Relaxed structures from a DFT study of Se on Si's site near the interface of pseudomorphic Si0.75Ge0.25 on Si(001)

They can include metastable forms and reference structures, such as a clean host or a free molecule. Learned potentials proposed many of the starting structures, and made any amorphous part.

A periodic cell (Ge30SeSi209), relaxed in r2SCAN:
240
Lattice="12.174 0 0 0 12.174 0 0 0 32.9198" pbc="T T T"
Si 7.914 0.599 0.692
Si 11.562 1.854 0.698
Si 3.037 3.032 0.715
Si 6.679 4.287 0.694
Ge 10.343 5.476 0.718
Si 1.828 6.685 0.713
Si 5.468 7.926 0.711
Ge 9.12 9.135 0.718
Ge 0.627 10.309 0.696
Si 4.268 11.565 0.719
Ge 0.012 0.026 2.091
Si 3.659 1.216 2.083
Ge 7.309 2.444 2.086
Si 10.967 3.634 2.108
Si 2.407 4.851 2.065
Si 6.105 6.108 2.059
Si 9.75 7.31 2.122
Si 1.23 8.481 2.111
Si 4.857 9.739 2.091
Si 8.473 10.979 2.091
Ge 4.248 5.497 3.441
Si 7.911 6.711 3.44
Si 1.863 0.611 3.469
Si 5.469 1.798 3.463
Si 9.162 3.031 3.479
Si 0.602 4.276 3.462
Si 11.58 7.896 3.478
Si 3.04 9.136 3.469
Si 6.671 10.354 3.463
Ge 10.307 11.569 3.499
Si 6.088 0.004 4.841
Si 3.612 7.32 4.843
Si 7.296 8.518 4.792
Si 10.973 9.711 4.831
Si 2.466 10.975 4.827
Si 9.721 1.245 4.894
Ge 1.21 2.436 4.868
Ge 4.869 3.627 4.877
Ge 8.532 4.88 4.855
Si 0.004 6.079 4.857
Si 7.888 0.642 6.223
Si 1.822 6.684 6.225
Ge 5.481 7.887 6.204
Ge 9.135 9.082 6.203
Ge 0.62 10.369 6.224
Si 4.261 11.617 6.202
Si 11.536 1.827 6.269
Si 3.03 3.052 6.282
Si 6.707 4.255 6.262
Si 10.382 5.466 6.251
Si 0 0.029 7.642
Si 3.655 1.228 7.617
Si 7.304 2.441 7.619
Si 10.96 3.652 7.636
Si 2.43 4.88 7.622
Si 6.082 6.056 7.622
Si 9.723 7.251 7.617
Si 1.209 8.5 7.583
Ge 4.883 9.787 7.598
Ge 8.539 10.977 7.611
Si 1.834 0.632 8.989
Si 5.474 1.859 8.976
Si 9.129 3.032 8.992
Si 0.614 4.268 8.999
Si 4.263 5.45 8.984
Si 7.906 6.651 8.972
Ge 11.555 7.917 9
Ge 3.007 9.146 8.997
Si 6.711 10.357 8.998
Si 10.375 11.576 9.02
Si 8.491 4.844 10.349
Ge 6.115 0.032 10.368
Si 9.731 1.213 10.364
Si 1.254 2.456 10.358
Si 4.869 3.653 10.376
Si 0.026 6.078 10.381
Ge 3.66 7.272 10.404
Ge 7.315 8.506 10.373
Si 10.953 9.763 10.407
Si 2.38 10.988 10.37
Ge 11.59 1.797 11.74
Si 6.694 4.257 11.744
Ge 10.322 5.51 11.73
Si 7.945 0.634 11.778
Si 3.048 3.064 11.751
Si 1.81 6.677 11.787
Si 5.5 7.876 11.788
Si 9.136 9.164 11.773
Si 0.608 10.345 11.763
Ge 4.222 11.584 11.755
Si 3.617 1.251 13.133
Si 7.323 2.457 13.122
Si 2.449 4.871 13.146
Si 6.103 6.062 13.144
Si 9.697 7.338 13.132
Si 1.241 8.528 13.118
Si 8.522 10.978 13.138
Ge 10.955 3.659 13.169
Ge 4.883 9.716 13.172
Si 0.012 12.137 13.158
Si 1.832 0.588 14.504
Ge 5.477 1.835 14.521
Si 9.094 3.075 14.534
Si 0.649 4.257 14.517
Si 4.273 5.475 14.514
Si 7.909 6.703 14.52
Ge 11.552 7.95 14.5
Si 3.024 9.11 14.541
Si 6.73 10.362 14.543
Si 10.345 11.566 14.502
Ge 9.718 1.223 15.907
Ge 1.23 2.42 15.918
Si 4.871 3.684 15.92
Si 8.511 4.891 15.903
Ge 0.001 6.072 15.913
Si 3.685 7.301 15.883
Si 7.316 8.526 15.893
Si 10.92 9.774 15.897
Si 2.451 10.959 15.877
Si 6.087 12.156 15.916
Si 0.55 10.53 17.15
Si 1.924 6.56 17.207
Si 7.88 0.599 17.3
Si 11.552 1.841 17.31
Si 3.079 3.043 17.297
Si 6.697 4.274 17.276
Si 10.319 5.471 17.291
Si 5.492 7.915 17.259
Si 9.125 9.137 17.273
Si 4.258 11.555 17.264
Si 3.667 1.204 18.644
Si 7.297 2.442 18.64
Si 6.085 6.094 18.639
Si 9.723 7.306 18.629
Se 1.223 8.53 18.647
Si 4.881 9.737 18.618
Si 8.516 10.953 18.648
Si 12.164 0.028 18.667
Si 10.939 3.663 18.662
Si 2.453 4.84 18.678
Si 1.832 0.617 20.009
Si 5.481 1.824 20.01
Si 9.118 3.041 20.014
Si 0.603 4.257 20.015
Si 4.274 5.473 20.018
Si 7.912 6.698 20.008
Si 6.689 10.345 20.009
Si 10.34 11.567 20.012
Si 11.419 7.864 20.129
Si 3.181 9.165 20.111
Si 9.731 1.216 21.375
Si 1.216 2.434 21.375
Si 4.874 3.647 21.377
Si 8.521 4.87 21.368
Si 0.005 6.064 21.393
Si 3.661 7.28 21.392
Si 7.3 8.521 21.369
Si 10.942 9.759 21.391
Si 2.424 10.974 21.38
Si 6.084 12.172 21.368
Si 7.907 0.604 22.736
Si 11.561 1.823 22.732
Si 3.042 3.047 22.733
Si 6.7 4.259 22.736
Si 10.342 5.469 22.739
Si 1.827 6.692 22.743
Si 5.484 7.912 22.741
Si 9.118 9.13 22.741
Si 0.603 10.352 22.738
Si 4.261 11.568 22.733
Si 12.168 0.003 24.099
Si 3.648 1.222 24.098
Si 7.304 2.431 24.096
Si 10.953 3.643 24.103
Si 2.434 4.866 24.101
Si 6.091 6.082 24.1
Si 9.739 7.301 24.093
Si 1.214 8.523 24.097
Si 4.865 9.74 24.093
Si 8.512 10.958 24.104
Si 1.822 0.612 25.457
Si 5.475 1.826 25.455
Si 9.127 3.036 25.461
Si 0.605 4.26 25.459
Si 4.261 5.477 25.457
Si 7.917 6.692 25.459
Si 11.562 7.912 25.456
Si 3.041 9.133 25.455
Si 6.686 10.348 25.46
Si 10.342 11.565 25.46
Si 6.079 0 26.819
Si 9.735 1.214 26.824
Si 1.216 2.436 26.819
Si 4.869 3.651 26.816
Si 8.52 4.864 26.819
Si 12.171 6.086 26.817
Si 3.65 7.305 26.811
Si 7.303 8.52 26.815
Si 10.954 9.739 26.816
Si 2.432 10.96 26.815
Si 7.905 0.606 28.179
Si 11.564 1.828 28.18
Si 3.044 3.045 28.176
Si 6.692 4.257 28.179
Si 10.345 5.473 28.177
Si 1.826 6.697 28.173
Si 5.476 7.91 28.17
Si 9.128 9.131 28.176
Si 0.608 10.349 28.174
Si 4.254 11.567 28.179
Si 0.003 0.001 29.535
Si 3.649 1.221 29.541
Si 7.297 2.431 29.541
Si 10.955 3.653 29.545
Si 2.435 4.873 29.534
Si 6.077 6.084 29.534
Si 9.732 7.3 29.532
Si 1.219 8.524 29.534
Si 4.87 9.735 29.529
Si 8.519 10.957 29.539
Si 1.825 0.609 30.901
Si 5.472 1.826 30.908
Si 9.123 3.039 30.899
Si 0.615 4.265 30.898
Si 4.255 5.48 30.904
Si 7.901 6.696 30.889
Si 11.562 7.908 30.883
Si 3.051 9.125 30.894
Si 6.689 10.348 30.894
Si 10.35 11.572 30.892
Si 8.494 4.867 32.244
Si 7.274 8.515 32.248
Si 10.952 9.735 32.226
Si 2.471 10.96 32.246
Si 9.741 1.218 32.265
Si 1.218 2.438 32.261
Si 4.855 3.654 32.269
Si 0.018 6.097 32.251
Si 3.648 7.304 32.271
Si 6.086 12.17 32.264

A periodic cell (Ge30SeSi209, charge +1, net moment 1 μB), relaxed in r2SCAN:
240
Lattice="12.174 0 0 0 12.174 0 0 0 32.9198" pbc="T T T"
Si 7.914 0.599 0.693
Si 11.562 1.853 0.698
Si 3.037 3.032 0.715
Si 6.679 4.286 0.695
Ge 10.342 5.475 0.719
Si 1.828 6.684 0.713
Si 5.468 7.925 0.711
Ge 9.12 9.135 0.718
Ge 0.627 10.309 0.696
Si 4.268 11.565 0.719
Ge 0.012 0.025 2.091
Si 3.658 1.216 2.084
Ge 7.309 2.443 2.086
Si 10.967 3.633 2.108
Si 2.406 4.851 2.065
Si 6.105 6.108 2.059
Si 9.75 7.309 2.122
Si 1.229 8.481 2.111
Si 4.856 9.739 2.091
Si 8.472 10.978 2.091
Ge 4.248 5.497 3.44
Si 7.91 6.711 3.439
Si 1.862 0.611 3.469
Si 5.468 1.798 3.463
Si 9.161 3.03 3.478
Si 0.602 4.276 3.461
Si 11.58 7.896 3.477
Si 3.039 9.136 3.468
Si 6.67 10.354 3.463
Ge 10.306 11.569 3.498
Si 6.087 0.004 4.84
Si 3.611 7.319 4.841
Si 7.295 8.518 4.791
Si 10.973 9.711 4.829
Si 2.465 10.975 4.825
Si 9.72 1.245 4.893
Ge 1.209 2.436 4.868
Ge 4.868 3.627 4.876
Ge 8.531 4.879 4.853
Si 0.003 6.079 4.856
Si 7.887 0.642 6.222
Si 10.381 5.466 6.25
Si 1.821 6.684 6.223
Ge 5.479 7.886 6.203
Ge 9.134 9.082 6.202
Ge 0.619 10.369 6.222
Si 4.26 11.616 6.2
Si 11.534 1.827 6.268
Si 3.029 3.051 6.28
Si 6.706 4.254 6.26
Si 12.173 0.029 7.639
Si 3.655 1.227 7.616
Si 7.303 2.441 7.618
Si 10.957 3.652 7.635
Si 2.428 4.879 7.62
Si 6.08 6.055 7.621
Si 9.721 7.251 7.615
Si 1.208 8.501 7.58
Ge 4.882 9.787 7.595
Ge 8.538 10.977 7.61
Si 1.833 0.632 8.985
Si 5.474 1.857 8.975
Si 9.125 3.032 8.992
Si 0.612 4.268 8.996
Si 4.261 5.448 8.982
Si 7.904 6.651 8.97
Ge 11.554 7.917 8.996
Ge 3.006 9.146 8.993
Si 6.71 10.357 8.995
Si 10.374 11.577 9.018
Si 8.486 4.845 10.348
Ge 6.115 0.029 10.367
Si 9.73 1.215 10.362
Si 1.252 2.456 10.354
Si 4.867 3.65 10.374
Si 0.024 6.078 10.377
Ge 3.659 7.272 10.399
Ge 7.314 8.505 10.369
Si 10.951 9.763 10.402
Si 2.379 10.988 10.366
Ge 11.589 1.8 11.737
Si 3.045 3.061 11.749
Si 6.688 4.257 11.745
Ge 10.321 5.509 11.726
Si 7.946 0.633 11.777
Si 1.809 6.675 11.781
Si 5.498 7.875 11.784
Si 9.135 9.162 11.769
Si 0.606 10.347 11.758
Ge 4.221 11.583 11.752
Si 3.616 1.248 13.134
Si 7.321 2.456 13.119
Si 2.446 4.869 13.14
Si 6.098 6.065 13.146
Si 9.693 7.336 13.127
Si 1.239 8.527 13.109
Si 8.522 10.974 13.139
Ge 10.953 3.66 13.167
Ge 4.883 9.717 13.168
Si 0.009 12.137 13.152
Si 1.827 0.588 14.5
Ge 5.476 1.834 14.517
Si 9.092 3.073 14.529
Si 0.649 4.255 14.512
Si 4.266 5.472 14.514
Si 7.906 6.702 14.518
Ge 11.553 7.95 14.488
Si 3.02 9.109 14.531
Si 6.729 10.362 14.541
Si 10.346 11.567 14.5
Ge 9.714 1.223 15.903
Ge 1.228 2.42 15.914
Si 4.873 3.682 15.916
Si 8.508 4.888 15.898
Ge 12.165 6.073 15.908
Si 3.684 7.308 15.883
Si 7.314 8.525 15.889
Si 10.916 9.766 15.894
Si 2.457 10.956 15.872
Si 6.087 12.157 15.912
Si 1.911 6.567 17.212
Si 0.554 10.518 17.155
Si 7.877 0.6 17.297
Si 11.551 1.837 17.302
Si 3.078 3.046 17.289
Si 6.698 4.272 17.274
Si 10.318 5.459 17.289
Si 5.495 7.912 17.261
Si 9.12 9.138 17.274
Si 4.256 11.564 17.264
Si 3.665 1.212 18.643
Si 7.296 2.441 18.641
Si 6.092 6.092 18.638
Si 9.72 7.301 18.62
Se 1.223 8.528 18.643
Si 4.884 9.741 18.613
Si 8.508 10.953 18.647
Si 12.161 0.027 18.671
Si 10.94 3.654 18.661
Si 2.454 4.84 18.684
Si 1.833 0.619 20.005
Si 5.481 1.825 20.011
Si 9.118 3.038 20.014
Si 0.601 4.251 20.013
Si 4.282 5.472 20.017
Si 7.911 6.697 20.013
Si 6.688 10.344 20.015
Si 10.331 11.565 20.009
Si 11.434 7.863 20.113
Si 3.171 9.164 20.104
Si 6.086 0 21.371
Si 9.732 1.216 21.376
Si 1.216 2.432 21.379
Si 4.874 3.645 21.38
Si 8.519 4.867 21.371
Si 0.011 6.059 21.396
Si 3.659 7.275 21.393
Si 7.3 8.52 21.372
Si 10.947 9.762 21.389
Si 2.421 10.978 21.384
Si 7.909 0.603 22.738
Si 11.56 1.822 22.734
Si 3.043 3.045 22.735
Si 6.698 4.257 22.738
Si 10.338 5.471 22.741
Si 5.484 7.913 22.745
Si 9.12 9.125 22.741
Si 0.606 10.348 22.746
Si 4.265 11.566 22.737
Si 1.826 6.694 22.751
Si 12.169 0.003 24.102
Si 3.648 1.219 24.097
Si 7.304 2.43 24.097
Si 10.954 3.645 24.102
Si 2.434 4.863 24.104
Si 6.088 6.08 24.101
Si 9.739 7.301 24.098
Si 1.215 8.522 24.105
Si 4.867 9.739 24.098
Si 8.518 10.957 24.102
Si 1.824 0.61 25.459
Si 5.477 1.823 25.455
Si 9.128 3.037 25.46
Si 0.605 4.259 25.46
Si 4.261 5.476 25.459
Si 7.914 6.691 25.46
Si 11.561 7.911 25.461
Si 3.043 9.132 25.46
Si 6.692 10.345 25.46
Si 10.345 11.564 25.462
Si 9.737 1.216 26.824
Si 1.216 2.435 26.82
Si 4.868 3.648 26.817
Si 8.519 4.863 26.82
Si 12.171 6.085 26.821
Si 3.65 7.303 26.815
Si 7.304 8.518 26.817
Si 10.955 9.738 26.82
Si 2.433 10.959 26.818
Si 6.082 12.172 26.819
Si 7.907 0.606 28.179
Si 11.565 1.828 28.182
Si 3.044 3.043 28.178
Si 6.691 4.255 28.179
Si 10.343 5.473 28.179
Si 1.826 6.697 28.176
Si 5.477 7.909 28.173
Si 9.128 9.131 28.179
Si 0.609 10.348 28.177
Si 4.257 11.566 28.18
Si 0.003 0 29.537
Si 3.65 1.22 29.542
Si 7.297 2.43 29.541
Si 10.955 3.652 29.546
Si 2.435 4.872 29.536
Si 6.077 6.082 29.535
Si 9.732 7.299 29.534
Si 1.22 8.523 29.537
Si 4.871 9.734 29.53
Si 8.519 10.958 29.54
Si 1.826 0.609 30.901
Si 5.473 1.826 30.909
Si 9.123 3.039 30.9
Si 0.614 4.264 30.898
Si 4.255 5.479 30.905
Si 7.901 6.695 30.89
Si 11.562 7.907 30.885
Si 3.052 9.125 30.896
Si 6.69 10.348 30.895
Si 10.35 11.572 30.893
Si 8.494 4.866 32.245
Si 7.274 8.514 32.248
Si 10.952 9.735 32.227
Si 2.471 10.959 32.247
Si 9.741 1.217 32.265
Si 1.219 2.437 32.261
Si 4.856 3.653 32.27
Si 0.017 6.097 32.252
Si 3.648 7.304 32.272
Si 6.085 12.17 32.264

A periodic cell (Ge30SeSi209, charge +2), relaxed in r2SCAN:
240
Lattice="12.174 0 0 0 12.174 0 0 0 32.9198" pbc="T T T"
Si 7.914 0.599 0.694
Si 11.563 1.853 0.698
Si 3.037 3.032 0.716
Si 6.679 4.287 0.695
Ge 10.343 5.475 0.72
Si 1.828 6.685 0.714
Si 5.469 7.926 0.711
Ge 9.12 9.135 0.719
Ge 0.627 10.31 0.696
Si 4.268 11.565 0.72
Ge 0.011 0.025 2.091
Si 3.658 1.216 2.084
Ge 7.309 2.444 2.087
Si 10.967 3.633 2.109
Si 2.406 4.851 2.065
Si 6.105 6.109 2.059
Si 9.749 7.309 2.122
Si 1.229 8.481 2.111
Si 4.856 9.739 2.091
Si 8.472 10.978 2.091
Ge 4.248 5.497 3.44
Si 7.91 6.71 3.439
Si 1.862 0.61 3.469
Si 5.468 1.798 3.462
Si 9.161 3.03 3.478
Si 0.602 4.275 3.461
Si 11.579 7.895 3.477
Si 3.039 9.136 3.467
Si 6.67 10.353 3.463
Ge 10.306 11.568 3.497
Si 6.087 0.004 4.839
Si 3.611 7.319 4.84
Si 7.294 8.517 4.792
Si 10.972 9.711 4.828
Si 2.465 10.974 4.824
Si 9.719 1.244 4.892
Ge 1.209 2.435 4.868
Ge 4.868 3.627 4.875
Ge 8.531 4.878 4.852
Si 0.003 6.077 4.855
Si 7.886 0.641 6.221
Si 10.38 5.465 6.248
Si 1.821 6.683 6.222
Ge 5.478 7.883 6.202
Ge 9.134 9.082 6.2
Ge 0.618 10.368 6.22
Si 4.26 11.615 6.199
Si 11.534 1.826 6.267
Si 3.03 3.049 6.28
Si 6.705 4.253 6.259
Si 12.172 0.028 7.637
Si 3.656 1.225 7.615
Si 7.302 2.44 7.616
Si 10.955 3.651 7.634
Si 2.427 4.877 7.618
Si 6.078 6.052 7.62
Si 9.72 7.25 7.613
Si 1.207 8.499 7.577
Ge 4.882 9.785 7.593
Ge 8.538 10.977 7.609
Si 1.832 0.63 8.982
Si 5.476 1.854 8.975
Si 9.123 3.031 8.991
Si 0.611 4.266 8.993
Si 4.259 5.443 8.982
Si 7.902 6.649 8.968
Ge 11.553 7.916 8.993
Ge 3.006 9.144 8.989
Si 6.71 10.355 8.992
Si 10.374 11.577 9.016
Si 8.481 4.844 10.347
Ge 6.119 0.026 10.367
Si 9.729 1.214 10.361
Si 1.252 2.454 10.35
Si 4.864 3.644 10.376
Si 0.023 6.077 10.372
Ge 3.659 7.27 10.394
Ge 7.312 8.504 10.366
Si 10.95 9.761 10.398
Si 2.379 10.986 10.361
Ge 11.59 1.801 11.734
Si 6.683 4.256 11.746
Ge 10.319 5.507 11.72
Ge 4.221 11.581 11.747
Si 7.951 0.628 11.78
Si 3.042 3.052 11.751
Si 1.809 6.671 11.774
Si 5.496 7.873 11.779
Si 9.135 9.161 11.765
Si 0.605 10.346 11.751
Si 3.615 1.238 13.138
Si 7.32 2.454 13.116
Si 2.446 4.867 13.135
Si 6.094 6.066 13.146
Si 9.687 7.333 13.121
Si 1.239 8.525 13.098
Si 8.527 10.967 13.143
Si 0.008 12.135 13.147
Ge 10.95 3.662 13.165
Ge 4.886 9.716 13.161
Si 1.818 0.582 14.503
Ge 5.476 1.832 14.514
Si 9.091 3.072 14.525
Si 0.651 4.25 14.506
Si 4.261 5.466 14.513
Si 7.904 6.699 14.516
Ge 11.553 7.947 14.474
Si 3.019 9.107 14.519
Si 6.728 10.361 14.539
Si 10.353 11.568 14.504
Ge 9.709 1.221 15.901
Ge 1.228 2.419 15.911
Si 4.877 3.681 15.912
Si 8.506 4.884 15.894
Ge 12.153 6.073 15.9
Si 3.686 7.316 15.88
Si 7.311 8.524 15.884
Si 10.915 9.749 15.896
Si 2.464 10.944 15.876
Si 6.088 12.157 15.908
Si 1.898 6.58 17.209
Si 0.564 10.479 17.18
Si 7.874 0.6 17.297
Si 11.551 1.827 17.293
Si 3.077 3.055 17.28
Si 6.7 4.27 17.272
Si 10.318 5.442 17.288
Si 5.497 7.911 17.262
Si 9.112 9.137 17.275
Si 4.256 11.578 17.266
Si 3.664 1.227 18.645
Si 7.296 2.441 18.642
Si 6.101 6.092 18.635
Si 9.72 7.295 18.61
Se 1.224 8.531 18.642
Si 4.885 9.747 18.605
Si 8.499 10.952 18.645
Si 12.161 0.018 18.683
Si 10.943 3.639 18.662
Si 2.455 4.849 18.69
Si 1.836 0.627 20.005
Si 5.482 1.829 20.013
Si 9.117 3.036 20.015
Si 0.6 4.248 20.01
Si 4.292 5.476 20.016
Si 7.913 6.697 20.021
Si 6.686 10.346 20.023
Si 10.319 11.566 20.01
Si 11.452 7.873 20.095
Si 3.159 9.172 20.097
Si 6.087 0.005 21.374
Si 9.731 1.218 21.381
Si 1.217 2.436 21.384
Si 4.875 3.647 21.383
Si 8.518 4.865 21.373
Si 0.022 6.06 21.393
Si 3.653 7.272 21.393
Si 7.3 8.521 21.375
Si 10.953 9.771 21.391
Si 2.415 10.989 21.391
Si 7.91 0.605 22.741
Si 11.56 1.825 22.736
Si 3.044 3.046 22.738
Si 6.697 4.259 22.741
Si 10.335 5.481 22.739
Si 5.483 7.921 22.746
Si 9.121 9.121 22.744
Si 4.271 11.565 22.741
Si 1.826 6.699 22.76
Si 0.607 10.348 22.756
Si 12.17 0.009 24.106
Si 3.647 1.219 24.099
Si 7.305 2.432 24.099
Si 10.959 3.652 24.098
Si 2.435 4.863 24.107
Si 6.083 6.083 24.1
Si 9.739 7.303 24.105
Si 1.216 8.524 24.114
Si 4.868 9.741 24.105
Si 8.524 10.958 24.102
Si 1.825 0.612 25.462
Si 5.478 1.823 25.456
Si 9.129 3.044 25.458
Si 0.606 4.263 25.463
Si 4.26 5.478 25.463
Si 7.91 6.695 25.461
Si 11.561 7.913 25.468
Si 3.045 9.134 25.467
Si 6.697 10.345 25.462
Si 10.347 11.566 25.465
Si 6.086 -0.001 26.819
Si 9.74 1.221 26.823
Si 1.216 2.438 26.823
Si 4.868 3.648 26.818
Si 8.517 4.866 26.82
Si 12.171 6.087 26.826
Si 3.651 7.304 26.82
Si 7.305 8.52 26.821
Si 10.956 9.742 26.826
Si 2.434 10.961 26.823
Si 7.91 0.61 28.179
Si 11.566 1.83 28.184
Si 3.045 3.045 28.18
Si 6.691 4.256 28.18
Si 10.342 5.475 28.18
Si 1.826 6.698 28.18
Si 5.478 7.91 28.176
Si 9.129 9.132 28.183
Si 0.61 10.35 28.181
Si 4.26 11.567 28.182
Si 0.004 0.002 29.539
Si 3.652 1.221 29.543
Si 7.298 2.432 29.543
Si 10.954 3.654 29.547
Si 2.436 4.873 29.538
Si 6.078 6.082 29.537
Si 9.732 7.301 29.536
Si 1.22 8.525 29.54
Si 4.872 9.735 29.533
Si 8.52 10.961 29.541
Si 1.828 0.61 30.902
Si 5.474 1.827 30.91
Si 9.123 3.04 30.901
Si 0.614 4.265 30.9
Si 4.255 5.48 30.906
Si 7.902 6.696 30.892
Si 11.562 7.908 30.887
Si 3.053 9.126 30.898
Si 6.691 10.35 30.896
Si 10.351 11.573 30.895
Si 8.495 4.866 32.246
Si 7.275 8.515 32.249
Si 10.952 9.736 32.229
Si 2.471 10.96 32.248
Si 9.741 1.218 32.267
Si 1.219 2.438 32.261
Si 4.856 3.654 32.271
Si 0.017 6.097 32.253
Si 3.649 7.304 32.273
Si 6.085 12.171 32.266
